Computed values

β-Si3N4 (10-10) surface without adsorbates, C atom (in C5H7O2; bonded to O and 2 C; one of 2 alike) of reacted acetylacetone (enol) (split into C5H7O2 (on Si) and H (on N)), coverage 0.76 per nm²
functional: r2SCAN+rVV10
remark: other products may be lower
r(C-O): 1.31 Å
lower end of the C–C bond-length range: 1.39 Å
largest bond length d(C–C): 1.48 Å
vertical position with respect to the top non-H surface atom prior to adsorption: 2.8 Å